First-principles data

r2SCAN on HSE06 geometries run on sapphire (Al2O3), hafnium-oxygen pair (Hf_Al–O_i), charge 0, spin 1/2, about C1 symmetry, nucleus: O with 3 Al at 1.79 to 1.99 Å and 1 Hf at 2.00 Å, 3.77 Å from the atom with the most spin (remark: this charge is never the stable one; in a test radical the isotropic part was over 25% off the all-electron value) finished: ¹⁷O A_iso = -11.9 MHz, A_dip(¹⁷O) (A∥ = A_iso + 2A_dip) = -7.32 MHz
optB86b-vdW run on 5-layer stack of BN in Ab Bc Ab Bc Ab stacking, site order: bottom to top, uppercase = anion (remark: not checked against measurements; this method probably binds layers somewhat too strongly) finished: binding energy per interface between layers = 25.54 meV Å⁻²
rev-vdW-DF2 run on reaction Ru(C6H6)(tmm)* → Ru(CH2C(CH)CH2)(C6H6)* + H* on Ru(0001) precovered with 7.5 CO per nm², 1.59 nm² cell, tmm: trimethylenemethane finished: length of the breaking C-H bond in the transition state = 1.58 Å, magnitude of the TS imaginary frequency with the slab atoms held fixed = 762 cm-1, net Bader charge of the adsorbate at the transition state = 0.30 e, ΔE_ZPE‡ for the forward reaction = -0.18 eV
HISS run on β-Si3N4 (space group P63/m), B on Si's site next to Si on N's site, on the N site with 3 Si neighbours at a mean 1.74 Å, net spin 1 μB at charge -1 and 0 μB at charge -2, in a metastable form at charge -1 (remark: one charge is never the lowest (negative U); the same atoms are lower as another defect; this method missed its lab check) finished: (2-/1-) level relative to the valence band maximum = 4.24 eV, (2-/1-) level's depth below the conduction band minimum = 2.39 eV
transition-state theory on rev-vdW-DF2//r2SCAN+rVV10 run on OH-terminated α-cristobalite SiO2(101) with 4.9 OH nm⁻² as single silanols, reaction O-GeMe3* + H → O-GeMe2* + CH4 (ligand's removal by a hydrogen atom; following O-H* + GeMe4 → O-GeMe3* + CH4; the grafted Ge is bonded to one O of the surface), 1.63 nm² surface cell (remark: not checked against measurements) finished: log10 of the reaction rate per free site (s⁻¹) from the gas phase at 1 Torr and 100 °C = -0.7, log10 of the reaction rate per free site (s⁻¹) from the gas phase at 1 Torr and 200 °C = 0.5, log10 of the reaction rate per free site (s⁻¹) from the gas phase at 1 Torr and 300 °C = 1.3, log10 of the reaction rate per free site (s⁻¹) from the gas phase at 1 Torr and 400 °C = 1.8
RPBE run on Mg at the Ir/TiN coincidence phase boundary with (111) planes facing each other and Ti-terminated TiN, one impurity atom per 1.02 nm², near-coincidence match of 16:13 surface cells, in-plane rotation 13.9°, misfit accommodated by straining TiN 0.8% and 0.8% (remark: the same calculation in r2SCAN missed its lab check; an idealized interface, with no sites tried inside the TiN; the conductor would break within itself first) finished: Rice-Wang strengthening energy per solute atom (positive = strengthening, negative = embrittling), solute remaining on the TiN surface = 0.57 eV
r2SCAN run on HfZrO4 (space group #7), lanthanum-hydrogen pair (La_Zr–H_i), polar o-phase, (001) planes stacked Hf/Zr/Hf/Zr, q = 0 (remark: such values missed their lab check, which had only other elements) finished: Zr 3d initial-state CLS (binding-energy scale, perfect-crystal reference) of one atom at a distance of 3.0 Å from the defect centre = 0.11 eV, Zr 3d initial-state CLS (binding-energy scale, perfect-crystal reference) of one atom at a distance of 4.0 Å from the defect centre = -0.03 eV
r2SCAN run on amorphous In-Ga oxide (In:Ga = 2:1), O atom (bonded to 3 In; to 3 In and 1 Ga without the defect; 2.35 Å from the defect) at an O vacancy (charge +2; the missing O was bonded to 2 In and 1 Ga; nearest metals Ga at 2.0 Å, In at 2.2 Å, In at 2.6 Å, In at 3.0 Å and Ga at 3.4 Å) (remark: such values missed their lab check; a learned potential made the glass) finished: ¹⁷O QCC (C_Q) = 2.51 MHz, EFG asymmetry parameter η = 0.39